an O vacancy in amorphous InGaZnO4 (cooled at 3 K/ps), 31 sampled sites that can trap electrons, Fermi level at the conduction band minimum; HSE06 (remark: a learned potential made the glass; not checked against measurements); fraction of sites for which q = +2 is the stable charge state: 61 %; fraction of sites for which q = 0 is the stable charge state: 39 %